Computed values

## amorphous carbon-doped silicon oxide (SiCOH) with a methyl/Si molar ratio of two thirds (represented by Si₂₇C₁₈O₄₅H₅₄), reaction Si-O + H2 → Si-H + H-O of one molecule with one Si-O bond, reaction product for one scissile bond of 1.63 Å, chosen for a low-energy TS, Si under attack linked to 3 O and 1 C, leaving-group O linked to 2 Si at 134° to that bond
r²SCAN+rVV10 results
remark: the glass is a bond-switching model
distance between the attacked Si and the leaving O: 3.17 angstrom
separation between the Si under attack and the incoming molecule's attacking H: 1.47 angstrom
H–H separation between the attacking and transferring atoms of the molecule: 2.95 angstrom
d(O_leaving–H_transferred): 0.97 angstrom

## amorphous organosilicate dielectric (SiCOH) containing one -CH3 group per silicon atom (simulated as Si₂₂C₂₂O₃₃H₆₆), reaction Si-O + HCl → Si-Cl + H-O of one molecule with one Si-O bond, representative site, bond length 1.63 Å, first shell of attacked Si: 3 O + 1 C, first shell of leaving O: 2 Si at 145° to the bond, product-state value
r²SCAN+rVV10 results
remark: the glass is a bond-switching model
distance between the attacked Si and the leaving O: 3.58 angstrom
separation between the Si under attack and the incoming molecule's Cl: 2.05 angstrom
Cl–H distance (Cl from the molecule, H the transferred atom): 3.06 angstrom
d(O_leaving–H_transferred): 0.97 angstrom

## amorphous MgSiO3, reaction Si-O + HF → Si-F + H-O of one molecule with one Si-O bond, at one 1.62 Å bond picked as typical, with the attacked Si bonded to 4 O, and the leaving O to 1 Si and 2 Mg at angles of 98° and 130° to the bond, with the molecule beside it, before it reacts
r²SCAN+rVV10 results
remark: a learned potential made the glass; other bonds change too
distance between the attacked Si and the leaving O: 1.61 angstrom
separation between the Si under attack and the incoming molecule's F: 3.99 angstrom
F–H distance (F from the molecule, H the transferred atom): 1.16 angstrom
d(O_leaving–H_transferred): 3.78 angstrom

## a-SiO₂ with OH:Si = 1:6 (Si₃₆O₇₅H₆ cell), reaction Si-OH + HCl → Si-Cl + H2O of one molecule with one Si-OH bond, at one 1.62 Å bond picked for a low transition state, with the attacked Si bonded to 4 O, and the leaving O to 1 H and 1 Si at an angle of 118° to the bond, with the molecule beside it, before it reacts
r²SCAN+rVV10 results
remark: the glass is a bond-switching model
distance between the attacked Si and the leaving O: 1.64 angstrom
separation between the Si under attack and the incoming molecule's Cl: 4.64 angstrom
Cl–H distance (Cl from the molecule, H the transferred atom): 1.30 angstrom
d(O_leaving–H_transferred): 1.91 angstrom

## glassy SiO₂, reaction Si-O + H2S → Si-SH + H-O of one molecule with one Si-O bond, post-reaction structure for one scissile bond (1.64 Å, chosen for a low TS), attacked Si center bound to 4 O, leaving-group O to 2 Si at 128° to the scissile bond
r²SCAN+rVV10 results
remark: a learned potential made the glass
distance between the attacked Si and the leaving O: 2.94 angstrom
separation between the Si under attack and the incoming molecule's S: 2.13 angstrom
S–H distance (S from the molecule, H the transferred atom): 2.79 angstrom
d(O_leaving–H_transferred): 0.96 angstrom

## glassy Si₂N₂O, reaction Si-O + HF → Si-F + H-O of one molecule with one Si-O bond, at one 1.68 Å bond picked for a low product, with the attacked Si bonded to 3 O and 1 N, and the leaving O to 2 Si at an angle of 89° to the bond, in the product
r²SCAN+rVV10 results
remark: a learned potential made the glass; other bonds change too; the molecule splits at another bond first
distance between the attacked Si and the leaving O: 3.65 angstrom
separation between the Si under attack and the incoming molecule's F: 1.60 angstrom
F–H distance (F from the molecule, H the transferred atom): 4.36 angstrom
d(O_leaving–H_transferred): 0.97 angstrom

## Si₃₂C₁₆O₄₈H₃₂ model of organosilicate glass (SiCOH) in which one bridge in four is CH₂, reaction Si-O + H2 → Si-H + H-O of one molecule with one Si-O bond, reaction product for one scissile bond of 1.63 Å, chosen for a low-energy TS, Si under attack linked to 3 O and 1 C, leaving-group O linked to 2 Si at 138° to that bond
r²SCAN+rVV10 results
remark: the glass is a bond-switching model
distance between the attacked Si and the leaving O: 3.49 angstrom
separation between the Si under attack and the incoming molecule's attacking H: 1.47 angstrom
H–H separation between the attacking and transferring atoms of the molecule: 1.50 angstrom
d(O_leaving–H_transferred): 0.97 angstrom

## glassy Si₄O₅N₂, reaction Si-O + HF → Si-F + H-O of one molecule with one Si-O bond, reactant geometry with the molecule by one typical bond, r(Si–O) = 1.59 Å, θ(Si–O–Si) = 128°, CN(attacked Si) = 4 O, CN(leaving O) = 2 Si
r²SCAN+rVV10 results
remark: a learned potential made the glass
distance between the attacked Si and the leaving O: 1.60 angstrom
separation between the Si under attack and the incoming molecule's F: 3.05 angstrom
F–H distance (F from the molecule, H the transferred atom): 0.95 angstrom
d(O_leaving–H_transferred): 2.64 angstrom

## amorphous fluorinated silicon oxide (SiOF) with 7 at.% fluorine (simulation cell Si₃₆F₈O₆₈), reaction Si-O + H2 → Si-H + H-O of one molecule with one Si-O bond, reactant geometry with the molecule by one typical bond, r(Si–O) = 1.62 Å, θ(Si–O–Si) = 142°, CN(attacked Si) = 4 O, CN(leaving O) = 2 Si
r²SCAN+rVV10 results
remark: the glass is a bond-switching model
distance between the attacked Si and the leaving O: 1.62 angstrom
separation between the Si under attack and the incoming molecule's attacking H: 5.98 angstrom
H–H separation between the attacking and transferring atoms of the molecule: 0.75 angstrom
d(O_leaving–H_transferred): 6.48 angstrom

## B/P co-doped amorphous silica (3 B and 2 P per 14 Si, Si₂₈B₆P₄O₇₅ supercell), reaction Si-O + NH3 → Si-NH2 + H-O of one molecule with one Si-O bond, post-reaction structure for a 1.61 Å scissile bond chosen as representative, where the attacked silicon had 4 O ligands and the leaving oxygen bound 2 Si at 150° to the bond
r²SCAN+rVV10 results
remark: the glass is a bond-switching model
distance between the attacked Si and the leaving O: 3.22 angstrom
separation between the Si under attack and the incoming molecule's N: 1.67 angstrom
N–H distance (N from the molecule, H the transferred atom): 3.00 angstrom
d(O_leaving–H_transferred): 0.97 angstrom

## glassy Hf₂Si₂O₅N₂, reaction Si-O + HF → Si-F + H-O of one molecule with one Si-O bond, reaction product for one scissile bond of 1.62 Å, chosen for a low-energy TS, Si under attack linked to 3 O and 1 N, leaving-group O linked to 2 Si at 132° to that bond
r²SCAN+rVV10 results
remark: a learned potential made the glass; other bonds change too; the molecule splits at another bond first; the attacked bond doesn't fully break
distance between the attacked Si and the leaving O: 1.91 angstrom
separation between the Si under attack and the incoming molecule's F: 1.78 angstrom
F–H distance (F from the molecule, H the transferred atom): 3.24 angstrom
d(O_leaving–H_transferred): 1.00 angstrom